DFT results

PBEsol gives Al incorporated on the Si sublattice (Al_Si) (8-fold site) in rhombohedral ordered RuGe0.2Si0.8 (R-3m) (Al doping level: 8.33%) a density of states within about 0.4 eV of the Fermi level of 0.172 states/eV per atom.
LDA predicts that a neutral Hf-on-Ti antisite defect (Hf_Ti) in orthorhombic CuHfTiSb3 (Pmm2) (24-atom supercell) has a density of states within about 0.4 eV of the Fermi level of 0.590 states/eV per atom.
AM05 predicts that Ag incorporated on the Ti sublattice (Ag_Ti) in orthorhombic ordered Hf0.5Ti0.5Si (Pmc2_1) (substitution level 1/8) has a density of states within about 0.4 eV of the Fermi level of 0.416 states/eV per atom.
LAK gives La5Sb3 (P63/mcm) (remark: doubtful) a density of states within about 0.4 eV of the Fermi level of 0.874 states/eV per atom.
optB88-vdW gives a two-dimensional (2D) nanosheet of WMoTe2S2 a density of states within about 0.4 eV of the Fermi level of 0.259 states/eV per atom.
rSCAN predicts that Cu substituting for Mg in MgSnSb2 (R3m) (25% Cu) has a density of states within about 0.4 eV of the Fermi level of 0.253 states/eV per atom.
LDA predicts that C substituting for N in Ca2N (R-3m) (25% C) has a density of states within about 0.4 eV of the Fermi level of 0.391 states/eV per atom.
PBE gives a neutral Zn-on-Al antisite defect (Zn_Al) (next to 10 Al and 2 Zn) in monoclinic Zn2Al5 (C2/m) (35-atom supercell) a density of states within about 0.4 eV of the Fermi level of 0.385 states/eV per atom.
LDA predicts that In incorporated on the Al sublattice (In_Al) in Ti5Al2C3 MAX phase (In doping level: 16.7%) has a density of states within about 0.4 eV of the Fermi level of 0.347 states/eV per atom.
PBEsol gives a neutral Mo vacancy in MoAlB MAB phase (Cmcm) (30-atom cell) a density of states within about 0.4 eV of the Fermi level of 0.288 states/eV per atom.
WC gives TiNbCo2 (P4/mmm) a density of states within about 0.4 eV of the Fermi level of 1.124 states/eV per atom, a spin polarisation near the Fermi level of 19.73 % and a largest spin moment on one atom of 1.106 μB.
PBEsol predicts that Hg incorporated on the Ga sublattice (Hg_Ga) in cubic LiAg2Ga (Fm-3m) (substitution level 1/8) has a density of states within about 0.4 eV of the Fermi level of 0.269 states/eV per atom.
PBE gives a neutral missing Pd atom (v_Pd) in C15 Laves phase BaPd2 (Fd-3m) (24-atom supercell) a density of states within about 0.4 eV of the Fermi level of 0.290 states/eV per atom.
PBEsol gives monoclinic Sn2PbSi (P2_1/m) a density of states within about 0.4 eV of the Fermi level of 0.159 states/eV per atom.
PBEsol gives Zn incorporated on the Al sublattice (Zn_Al) in rhombohedral Li3Al2 (R-3m) (Zn doping level: 12.5%) a density of states within about 0.4 eV of the Fermi level of 0.227 states/eV per atom.
SCAN gives Sc substituting for Zr in ZrCo2 (Fd-3m) (1 in 8) a density of states within about 0.4 eV of the Fermi level of 1.190 states/eV per atom.
PBEsol predicts that W incorporated on the Zr sublattice (W_Zr) in CsCl-type ZrRu (substitution level 1/16) has a density of states within about 0.4 eV of the Fermi level of 0.471 states/eV per atom.
LDA gives NbMo2WS3Se5 (Pm) (remark: doubtful) a density of states within about 0.4 eV of the Fermi level of 0.263 states/eV per atom.
PBEsol gives Fe substituting for Al (site 2 of 2) in Li9Al4 (P-1) (1 in 8) a density of states within about 0.4 eV of the Fermi level of 0.410 states/eV per atom, a spin polarisation near the Fermi level of -21.44 %, a net spin moment of the cell of 2.674 μB and a largest spin moment on one atom of 2.812 μB.
PBEsol gives cubic Li2NaPb (Fm-3m) (remark: doubtful) a density of states within about 0.4 eV of the Fermi level of 0.402 states/eV per atom.
rSCAN gives P substituting for Si (next to 1 Ge and 3 Si) in Si2CGe (R3m) (1 in 14) a density of states within about 0.4 eV of the Fermi level of 0.161 states/eV per atom.
r2SCAN predicts that Zn substituting for In in LiIn3 (Pm-3m) (1 in 24) (remark: doubtful) has a density of states within about 0.4 eV of the Fermi level of 0.321 states/eV per atom.
rev-vdW-DF2 gives WTiSe4 (P-6m2) a density of states within about 0.4 eV of the Fermi level of 0.310 states/eV per atom.
PBE predicts that Nb incorporated on the Ir sublattice (Nb_Ir) (site 1 of 2) in orthorhombic RuIr3O8 (Cmmm) (substitution level 1/6) has a density of states within about 0.4 eV of the Fermi level of 0.462 states/eV per atom.
PBE gives tetragonal MgRuSn4 (I4/mcm) a density of states within about 0.4 eV of the Fermi level of 0.237 states/eV per atom.
RPBE predicts that monoclinic ordered TiSi0.75Ge0.25 (P2/m) has a density of states within about 0.4 eV of the Fermi level of 0.649 states/eV per atom.
PBE gives hexagonal LaYRu6B4 (P6/mmm) a density of states within about 0.4 eV of the Fermi level of 0.721 states/eV per atom and an energy of mixing from LaRu3B2 and YRu3B2 in the P6/mmm structure of 9.313 meV/atom.
PBEsol predicts that a neutral missing N atom (v_N) (site 2 of 2) in delta-MoN (P6_3mc) (32-atom supercell) has a density of states within about 0.4 eV of the Fermi level of 0.428 states/eV per atom.
LDA gives trigonal PtMoSe3Te (P3m1) a density of states within about 0.4 eV of the Fermi level of 0.479 states/eV per atom.
LDA predicts that Ge substituting for P in Y2PCl3 (P4/mmm) (1 in 4) (remark: doubtful) has a density of states within about 0.4 eV of the Fermi level of 0.202 states/eV per atom.
PBE+D3(BJ) predicts that a neutral missing Ti atom (v_Ti) in trigonal TiPt2Se6 (P-3m1) (36-atom supercell) has a density of states within about 0.4 eV of the Fermi level of 0.298 states/eV per atom.
r2SCAN gives orthorhombic ordered PtGe0.5Si0.5 (Pmc2_1) a density of states within about 0.4 eV of the Fermi level of 0.247 states/eV per atom.